Computed values

TiSi₂C₃(112̄0) slab [P3m1], 7.8 Å film by DFT (r2SCAN) -> ionization potential 4.67 eV
CrSi2-type tantalum digermanide, Ni dopant on a Ge site (Ni(Ge)) (site 2 of 2), 16.7% Ni by DFT (r2SCAN) -> density of states within about 0.4 eV of the Fermi level 0.554 states/eV per atom
AlAg₅ [P4/mmm], neutral Ag vacancy (V(Ag)) (site 3 of 3), 24-atom cell, Ag-rich by optB86b-vdW (remark: doubtful: it includes the strain energy of another functional's geometry) -> formation energy 1.01 eV
ZnSnSbBi, (112̄0) thin film, about 9 Å thick (on the ordered crystal's own axes), with As for the outermost Bi by hybrid DFT (HSE06) -> ionization potential 4.88 eV
AlZnAsSe [R3m] by DFT (r2SCAN) -> formation energy -0.74 eV per atom
Zr₂HfC₃(101̄0) slab [P3̄m1], 14.2 Å film by hybrid DFT (HSE06) -> work function 3.57 eV
Ga6N4PAs [P3m1], Fe substituting for Ga (site 5 of 6), 1 in 18 by hybrid DFT (HSE06) (remark: doubtful: the moment doesn't fit the electron count, so bands are partly filled on this k-mesh) -> calculated gap between filled and empty levels 0.000 eV, net spin moment of the cell 4 μB, largest spin moment on one atom 3.567 μB
CuMoTi₆ [I4/mmm], neutral Cu vacancy (V(Cu)), 32-atom cell by HSEsol -> density of states within about 0.4 eV of the Fermi level 0.929 states/eV per atom
CrB-type scandium monosilicide [Cmcm], Ru dopant on a Si site (Ru(Si)), 1 in 14 by MS1 -> density of states within about 0.4 eV of the Fermi level 0.545 states/eV per atom
MgLuAlO4 [R3m], (11-20) surface, 6.7 Å film by BEEF-vdW -> calculated band gap 3.24 eV
AgCuPd₃Sb [Pm] by hybrid DFT (HSE06) -> density of states within about 0.4 eV of the Fermi level 0.296 states/eV per atom
Mo₂TiWS₈ [Pmm2], neutral S vacancy (V(S)) (next to 2 Mo and 1 W), 24-atom cell by vdW-DF-cx -> density of states within about 0.4 eV of the Fermi level 0.391 states/eV per atom
Nb3V2Tl [Cmmm] by HISS+SOC -> calculated band gap 0.00 eV
Au₂MgF₈ [P2₁/c] by r2SCAN+D4 -> calculated widest gap near the Fermi level 2.565 eV, calculated gap between filled and empty levels 2.565 eV
Pb₂MgSe₃(101̄0) slab [P3̄m1], 3.6 Å film by WC (remark: doubtful: it includes the strain energy of another functional's geometry) -> surface energy 0.60 J/m²
RbCsTe₃(110) slab [Cmc2₁], 20.5 Å film by HSE12 -> calculated smallest direct gap 1.700 eV
MgAg2GeSe4 [I-4], (100) surface, 14.8 Å film by DFT (PBEsol) -> ionization potential 5.96 eV
Ni₂Rh₂AsP [P4mm] by DFT (r2SCAN) (remark: doubtful: the average over energy may be far from the value at the Fermi level itself, and can even change the other way) -> density of states within about 0.4 eV of the Fermi level 0.199 states/eV per atom
Cu₂Sb₂S₅, two-dimensional crystal by r2SCAN+D3(BJ)-ATM -> work function 5.96 eV
Ti₂Te [I4/mmm], neutral Ti vacancy (V(Ti)), 27-atom cell, Ti-rich by hybrid DFT (HSE06) (remark: doubtful: it includes the strain energy of another functional's geometry) -> formation energy 0.90 eV
Pt₄PdMn [C2/m] by DFT (r2SCAN) (remark: not the ground state) -> mean distance from Pt to its 12 nearest neighbours 2.775 Å, mean distance from Pd to its 12 nearest neighbours 2.772 Å
Nb₃Ti₃Ge₄ [C2], Sb dopant on a Ge site (Sb(Ge)) (site 2 of 3), 1 in 12 by DFT (PBEsol) -> substitution energy 1.32 eV
Ta₂ZrN(100) slab [P4/nmm], 6.6 Å film by DFT (r2SCAN) -> mean distance to the nearest neighbour 2.286 Å, distance between the film's outermost nuclei 4.987 Å, shortest distance between two atoms 1.952 Å
In3Al3GaP2As5 [Cm] by MACE-MPA-0 (machine-learned potential) -> volume 25.1 Å³ per atom